Compound	Symmetry	System	Method	Remark	Formation energy [eV]
Si2CGe	R3m	neutral C-on-Si antisite (3-fold site), 28-atom cell, from the pure elements	LDA	doubtful: it includes the strain energy of another functional's geometry	5.67
B-Ta2O5	C2/c	neutral O vacancy (site 1 of 3), 28-atom cell, Ta-rich	PET-OMat-S+D3(BJ) (machine-learned potential)	-	2.43
2H-TaS2	P63/mmc	neutral Ta vacancy, 24-atom cell, S-rich	PET-OMAD-S (machine-learned potential)	doubtful: it includes the strain energy of another functional's geometry	2.32
HfSnO4	Cmmm	neutral Sn-on-Hf antisite, 24-atom cell, from the pure elements	PBEsol	doubtful	5.71
GeSi3O8	#10	neutral germanium vacancy defect (VGe), 72-atom supercell, elemental reference states	PBE	-	10.20
KHgAs	P63/mmc	neutral K vacancy, 24-atom cell, from the pure elements	r²SCAN	-	2.48
In2SbAs	P-4m2	neutral Cu interstitial, 32-atom cell, from the pure elements	LDA	doubtful: it includes the strain energy of another functional's geometry	1.08
intermetallic HfZr	#166	neutral zirconium vacancy defect (VZr), 32-site supercell, μ_Zr at the Zr-rich limit	PET-MAD-S 1.6 (machine-learned potential)	-	2.04
indium gallium aluminum oxide (InGa2AlO6)	#146	neutral gallium vacancy defect (VGa) (site 1 of 2), 40-atom supercell, elemental reference states	PBEsol	-	9.02
Sn3SiGe4	P3m1	neutral Ge vacancy (site 3 of 4), 32-atom cell, from the pure elements	r²SCAN	doubtful: it includes the strain energy of another functional's geometry	2.08
titanium boride (TiB)	#62	neutral boron vacancy defect (VB), 32-site supercell, μ_B at the B-rich limit	PET-OMAD-S (machine-learned potential)	-	3.18
trigonal Te	P3121	neutral Li interstitial, 27-atom cell, from the pure elements	PBE+D3(BJ)	doubtful	-0.76
Cu2GaInO4	P-3m1	neutral Ga-on-Cu antisite, 32-atom cell, from the pure elements	PBEsol	-	-0.12
Sr3Zn4Sb4	C2/m	neutral Sr vacancy (17-fold site), 33-atom cell, from the pure elements	PBEsol	-	1.88
aluminum indium sulfide (AlIn3S6)	#146	neutral hydrogen interstitial (H_i), 30-atom supercell, elemental reference states	PBEsol	-	1.02
barium titanium oxide (Ba2TiO4)	#139	neutral barium vacancy defect (VBa), 35-atom supercell, elemental reference states	PBE	-	7.34
gallium aluminum antimonide (Ga3Al2Sb5)	#8	neutral antisite aluminum on the gallium sublattice (AlGa) (site 3 of 3), 30-atom supercell, elemental reference states	PBE	-	-0.01
InGaBAs3	P3m1	neutral Ga-on-In antisite, 24-atom cell, from the pure elements	PET-MAD-S 1.6 (machine-learned potential)	-	-0.57
WMoS3Se	#156	neutral antisite selenium on the sulfur sublattice (SeS) (site 3 of 3), 24-atom supercell, elemental reference states	PBE	doubtful: it includes the strain energy of another functional's geometry	0.44
Ti2InN	P63/mmc	neutral Ti vacancy, 32-atom cell, from the pure elements	LDA	-	3.23
Sn2Ge5Si	#160	neutral antisite germanium on the tin sublattice (GeSn) (next to 4 Ge), 32-atom supercell, elemental reference states	PET-OMAD-S (machine-learned potential)	-	-0.12
LiBC5	Amm2	neutral B-on-C antisite (site 1 of 3), 28-atom cell, from the pure elements	SevenNet-0 (machine-learned potential)	-	0.01
In2Ga8As5Sb5	#1	neutral arsenic vacancy defect (VAs) (site 2 of 5), 40-atom supercell, elemental reference states	PBEsol	doubtful	2.54
PtSSe	#11	neutral selenium vacancy defect (VSe), 24-atom supercell, elemental reference states	PBE+D3(BJ)	-	2.17